Q: What does DFT (r2SCAN) give for the dilute limit of Cd doping in ordered Zr₀.₅Ti₀.₅N [R3̄m]?
A: The heat of solution of cadmium on the zirconium sublattice is 1.85 eV, the E_sol(Cd_Zr) at the solubility limit is 1.85 eV and the misfit volume of substitutional cadmium on the zirconium sublattice is 1.6 Å3.